Substitutional As on the Cd site in zinc blende cadmium telluride was studied in HSE06 (remark: spin-orbit coupling matters here, and is left out; a lower state may be missing; a charge may not be stable), where its ε(1-/0) − Ev equals 1.54 eV and its Ec − ε(1-/0) equals 0.03 eV. In experiments on CdTe (F-43m), the defect level above the valence band is 90 meV (polycrystal, for As, acceptor, low-temperature photoluminescence).
(Be, Ge)-codoped w-GaN with Be on 12.5% and Ge on 12.5% of cation sites (unstressed, disorder represented by a single Ga36Be6Ge6N48 quasirandom cell) was studied in PBEsol (remark: not checked against measurements), where its kt^2 equals 1.0 %.
Within r²SCAN, a free-standing 0.42 nm thick (110) film of OsAl (Pm-3m) (2 atomic layers) (remark: this method missed its lab check on elements' work functions) is found to have a Φ of 4.76 eV.
An O atom (bonded to 4 In; 2.53 Å from the defect) at interstitial H (charge -1; as H on metal; nearest metals In at 1.8 Å, Zn at 2.0 Å, In at 2.6 Å, Ga at 3.0 Å and Ga at 3.2 Å) in amorphous 4:1:1 indium-gallium-zinc oxide was studied in r²SCAN (remark: such values missed their lab check; a learned potential made the glass; usually not the lowest form at this charge), where its ¹⁷O C_Q equals 1.86 MHz and its asymmetry parameter of the nuclear quadrupole interaction equals 0.63.